PBE gives SrCa3O4 (No. 166) an electron band mass of 0.54 m_0.